Task: estimate the r2SCAN, of the electrons alone, at long wavelengths result for rock-salt SrO (Fm-3m).
Answer: optical refractive index 1.880 and birefringence magnitude 0.000
Experimentally, SrO (Fm-3m) has a refractive index of 1.88 (rock-salt, at 535 nm).

Task: estimate the r2SCAN, of the electrons alone, at long wavelengths result for Ca2 O6 Pd1 Ti1 (No. 11).
Answer: optical refractive index 2.950 and birefringence magnitude 0.265

Q: What does r2SCAN, of the electrons alone, at long wavelengths give for Ge3 Lu1 O9 Rb3 (No. 19)?
A: The optical refractive index is 1.656 and the birefringence magnitude is 0.045.

Task: estimate the r2SCAN, of the electrons alone, at long wavelengths result for Cl2 Li5 N1 (No. 164).
Answer: optical refractive index 1.835 and birefringence magnitude 0.026

Q: What does r2SCAN, of the electrons alone, at long wavelengths give for Be1 Li1 P1 (No. 129)?
A: The optical refractive index is 2.736 and the birefringence magnitude is 0.301.

Q: What does r2SCAN, of the electrons alone, at long wavelengths give for F4 Mg1 Na2 (No. 65)?
A: The optical refractive index is 1.317 and the birefringence magnitude is 0.020.

Q: What does r2SCAN, of the electrons alone, at long wavelengths give for tetragonal perovskite sodium tantalum oxide?
A: The optical refractive index is 2.175 and the birefringence magnitude is 0.002.

Q: What does PBEsol, of the electrons alone, at long wavelengths give for RbNa3Mg4F12 (Cmcm)?
A: The optical refractive index is 1.433 and the birefringence magnitude is 0.001.

Q: What does r2SCAN, of the electrons alone, at long wavelengths give for NaLaS₂ (sodium lanthanum sulfide) (No. 166)?
A: The optical refractive index is 2.179 and the birefringence magnitude is 0.253.

Q: What does r2SCAN, of the electrons alone, at long wavelengths give for SrZn2N2 (P-3m1)?
A: The optical refractive index is 2.712 and the birefringence magnitude is 0.017.

Task: estimate the r2SCAN, of the electrons alone, at long wavelengths result for F20 Ga1 Lu3 Zr2 (No. 1).
Answer: optical refractive index 1.457 and birefringence magnitude 0.031

Q: What does PBEsol, of the electrons alone, at long wavelengths give for NdTaO4 (P21/c)?
A: The optical refractive index is 2.265 and the birefringence magnitude is 0.054.

Q: What does r2SCAN, of the electrons alone, at long wavelengths give for Cd1 Na1 O4 V1 (No. 63)?
A: The optical refractive index is 1.905 and the birefringence magnitude is 0.060.

Q: What does r2SCAN, of the electrons alone, at long wavelengths give for La1 O3 Tm1 (No. 62)?
A: The optical refractive index is 2.064 and the birefringence magnitude is 0.055.

Task: estimate the r2SCAN, of the electrons alone, at long wavelengths result for K1 Nb1 O6 W1 (No. 62).
Answer: optical refractive index 2.128 and birefringence magnitude 0.128

Q: What does PBEsol, of the electrons alone, at long wavelengths give for B1 Mg1 Na1 O3 (No. 15)?
A: The optical refractive index is 1.665 and the birefringence magnitude is 0.079.

Task: estimate the r2SCAN, of the electrons alone, at long wavelengths result for La3 N1 O2 Se1 (No. 160).
Answer: optical refractive index 2.451 and birefringence magnitude 0.099

Q: What does r2SCAN, of the electrons alone, at long wavelengths give for Ag2 Ba1 S2 (No. 164)?
A: The optical refractive index is 2.535 and the birefringence magnitude is 0.025.

Task: estimate the r2SCAN, of the electrons alone, at long wavelengths result for double perovskite Sr₂SmTaO₆.
Answer: optical refractive index 2.023 and birefringence magnitude 0.013

Q: What does r2SCAN, of the electrons alone, at long wavelengths give for KAlF4 (P4/mbm)?
A: The optical refractive index is 1.393 and the birefringence magnitude is 0.011.

Task: estimate the r2SCAN, of the electrons alone, at long wavelengths result for Ge1 Li2 Zn1 (No. 216).
Answer: optical refractive index 4.650 and birefringence magnitude 0.000

Task: estimate the r2SCAN, of the electrons alone, at long wavelengths result for I2 S2 (No. 5).
Answer: optical refractive index 2.344 and birefringence magnitude 0.859

Q: What does r2SCAN, of the electrons alone, at long wavelengths give for Ag1 Pm3 S7 Sn1 (No. 173)?
A: The optical refractive index is 2.666 and the birefringence magnitude is 0.007.

Task: estimate the r2SCAN, of the electrons alone, at long wavelengths result for Cl4 Na3 Tl1 (No. 221).
Answer: optical refractive index 1.742 and birefringence magnitude 0.000